Calculated properties

Co2Mn5O8 [P21], temperature: 300 / Boltzmann equation in PET-OMat, on a structure that the potential relaxed and DFT didn't / mean lattice thermal conductivity at 300 K by the Boltzmann equation in a learned potential 3.31 W/(m K) / lattice thermal conductivity in its best direction at 300 K by the Boltzmann equation in a learned potential 4.11 W/(m K) / lattice thermal conductivity in its worst direction at 300 K by the Boltzmann equation in a learned potential 2.66 W/(m K) / ratio of the best direction's lattice thermal conductivity to the worst's at 300 K by the Boltzmann equation in a learned potential 1.54 / mean lattice thermal conductivity with one isotope of each element at 300 K by the Boltzmann equation in a learned potential 3.31 W/(m K) / mean width of the phonons, as a share of their frequency, at 300 K by the Boltzmann equation in a learned potential 2.05 %
Nb3 O12 Sr4 Ti1(411) slab [#229] / r2SCAN meta-GGA / surface energy 1.40 J/m2
Y3GeS2 [Immm] / r2SCAN meta-GGA / magnetic moment 0.00 μB/atom
O8 Ta1 V3 [#71] / Meep, on r2SCAN+U with the gap of HSE06 / wire-grid extinction ratio at 193 nm 35.3 dB / wire-grid transmittance at 193 nm 29 %
ZrO2 [P42/nmc] / G0W0 from r2SCAN (with r2SCAN's spin-orbit coupling added) / calculated least direct gap by G0W0 with spin-orbit coupling 6.14 eV / calculated excess of the least direct gap over the band gap by G0W0 with spin-orbit coupling 0.08 eV
rock-salt calcium monotelluride / r2SCAN meta-GGA / density 4.28 g/cm³ / energy above competing phases -1004 meV/atom / cohesive energy 4.10 eV/atom [experiment: density = 4.33 g/cm³ (B1), cohesive energy = 662 kJ/mol (heats of formation)]
Mn3 Re2 Si1 [#194] / Meep, on r2SCAN / contrast of the mask's dense lines 93.0 % / mask's difference in best focus between two pitches 9.3 nm
diantimony triselenide [#11], temperature: 600, bands: hse06, carriers: electrons, doping: 19 / strained cells' levels (r2SCAN, without spin-orbit coupling) / electrons' deformation potential 3.4 eV